{"formula": "Al5W", "sg": "P6_322, No. 182", "case": "W-rich by 0.2 at.%", "xc": "PBEsol + dilute-defect thermodynamics", "remark": "the same calculation in r2SCAN missed its lab check on diffusion in compounds; a lower path may exist; may depend on the cell's size", "Q_eff (W interstitial, ∥ c, 300 °C), formation plus migration [eV]": 5.65}